Calculated properties

monoclinic ordered PdGe0.5Si0.5 (space group P21), +2.4% biaxial strain in the (001) plane, other dimensions held
functional: DFT-PBEsol
avg. NN distance rNN: 2.525 angstrom
minimum first-shell distance around Pd: 2.470 angstrom
first-shell Pd bond distance (max.): 3.185 angstrom

monoclinic CdSe2Te2Zn3 (space group Pm), +2.4% biaxial strain in the (001) plane, other dimensions held
functional: DFT-r2SCAN
avg. NN distance rNN: 2.564 angstrom
minimum first-shell distance around Te: 2.662 angstrom
first-shell Te bond distance (max.): 2.836 angstrom

orthorhombic O6Si2Ti (space group C222), on the lattice of HfSi2O6
functional: DFT-PBE
avg. NN distance rNN: 1.679 angstrom
mean bond length between the Ti site and its 4 nearest neighbours: 1.855 angstrom

orthorhombic BaCuF4 (space group Cmc21), -3% uniaxial strain along [001], other dimensions held
functional: DFT-PBEsol
avg. NN distance rNN: 2.073 angstrom
minimum first-shell distance around Cu: 1.914 angstrom
first-shell Cu bond distance (max.): 2.161 angstrom

WS2, sheet, +1.6% biaxial strain in its plane
functional: DFT-r2SCAN
avg. NN distance rNN: 2.422 angstrom
thickness between the outermost atoms: 3.086 angstrom
minimum first-shell distance around W: 2.422 angstrom
first-shell W bond distance (max.): 2.422 angstrom

Cd3TeO6 (space group P21/c), +2% biaxial strain in the (001) plane, other dimensions held
functional: DFT-PBEsol
avg. NN distance rNN: 2.055 angstrom
minimum first-shell distance around O: 1.953 angstrom
first-shell O bond distance (max.): 1.977 angstrom

trigonal B3GaN3P (space group P3m1), on the lattice of AlB3N3P
functional: r²SCAN+D3(BJ)
avg. NN distance rNN: 1.680 angstrom
mean bond length between the Ga site and its 3 nearest neighbours: 1.716 angstrom

BiGeSbSe4, two-dimensional structure
functional: DFT-PBEsol
avg. NN distance rNN: 2.777 angstrom
thickness between the outermost atoms: 10.39 angstrom
a: 3.984 angstrom
first-shell ⟨d⟩ at the Se site: 2.888 angstrom

SnMoS4, sheet
functional: DFT-PBE
avg. NN distance rNN: 2.480 angstrom
thickness between the outermost atoms: 3.289 angstrom
a: 3.395 angstrom
b-axis length: 11.94 angstrom
mean bond length between the Sn site and its 6 nearest neighbours: 2.618 angstrom

NiAg2 (space group Immm), on the lattice of NiCu2
functional: DFT-r2SCAN
avg. NN distance rNN: 2.460 angstrom
mean bond length between the Ag site and its 12 nearest neighbours: 2.504 angstrom

orthorhombic As4F4Ge3Zn3 (space group Imm2), on the lattice of Zn3Ge3P4F4
functional: DFT-PBE
avg. NN distance rNN: 2.204 angstrom
mean bond length between the As site and its 4 nearest neighbours: 2.508 angstrom

PtNiSi2 (space group Pm), +4.5% shear strain between [100] and [010]
functional: DFT-r2SCAN
avg. NN distance rNN: 2.319 angstrom
minimum first-shell distance around Ni: 2.278 angstrom
first-shell Ni bond distance (max.): 2.878 angstrom

monoclinic Co2Ni2PtSi3 (space group Pm), on the lattice of Co2Ni2GeSi3
functional: DFT-PBE
avg. NN distance rNN: 2.295 angstrom
mean bond length between the Pt site and its 8 nearest neighbours: 2.490 angstrom

tetragonal Cd2HgS3 (space group I-4m2), +2% biaxial strain in the (001) plane, other dimensions held
functional: DFT-r2SCAN
avg. NN distance rNN: 2.585 angstrom
minimum first-shell distance around Cd: 2.581 angstrom
first-shell Cd bond distance (max.): 2.584 angstrom

cubic MgSc (space group Pm-3m), on the lattice of MgAg
functional: DFT-PBEsol
avg. NN distance rNN: 2.843 angstrom
mean bond length between the Sc site and its 8 nearest neighbours: 2.843 angstrom

orthorhombic BiCuSe2 (space group Pmmn), +2.4% biaxial strain in the (010) plane, other dimensions held
functional: PBE+D3(BJ)
avg. NN distance rNN: 2.715 angstrom
minimum first-shell distance around Bi: 3.003 angstrom
first-shell Bi bond distance (max.): 3.120 angstrom

tetragonal MnO6Ta2 (space group P42/mnm), on the lattice of MgTa2O6
functional: DFT-PBEsol
avg. NN distance rNN: 1.990 angstrom
mean bond length between the Mn site and its 6 nearest neighbours: 2.107 angstrom

trigonal LiSbTe2 (space group P-3m1), -3% uniaxial strain along [0001], other dimensions held
functional: DFT-PBEsol
avg. NN distance rNN: 2.953 angstrom
minimum first-shell distance around Sb: 3.059 angstrom
first-shell Sb bond distance (max.): 3.059 angstrom

BaCSSi, two-dimensional structure, on the lattice of PbSiCS
functional: DFT-PBEsol
avg. NN distance rNN: 2.061 angstrom
thickness between the outermost atoms: 4.259 angstrom
mean bond length between the Ba site and its 3 nearest neighbours: 2.469 angstrom

CoFeTe2, two-dimensional structure, +2.25% biaxial strain in its plane
functional: DFT-PBEsol
remark: doubtful
avg. NN distance rNN: 2.466 angstrom
thickness between the outermost atoms: 3.088 angstrom
minimum first-shell distance around Fe: 2.466 angstrom
first-shell Fe bond distance (max.): 2.720 angstrom

orthorhombic B4MnNb (space group Pmmm), +3% uniaxial strain along [010], other dimensions held
functional: DFT-PBEsol
avg. NN distance rNN: 1.935 angstrom
minimum first-shell distance around Mn: 2.354 angstrom
first-shell Mn bond distance (max.): 2.383 angstrom

rhombohedral CHfSiW (space group R3m), on the lattice of WTiCSi
functional: DFT-r2SCAN
avg. NN distance rNN: 2.240 angstrom
mean bond length between the Hf site and its 3 nearest neighbours: 2.186 angstrom

CoSb2Te4, two-dimensional structure, +1.5% biaxial strain in its plane
functional: DFT-PBE
avg. NN distance rNN: 2.865 angstrom
thickness between the outermost atoms: 10.30 angstrom
minimum first-shell distance around Sb: 2.977 angstrom
first-shell Sb bond distance (max.): 3.234 angstrom

GeI4Mg, two-dimensional structure
functional: DFT-PBEsol
avg. NN distance rNN: 2.925 angstrom
thickness between the outermost atoms: 3.418 angstrom
a: 4.164 angstrom
b-axis length: 7.241 angstrom
mean bond length between the Mg site and its 6 nearest neighbours: 2.916 angstrom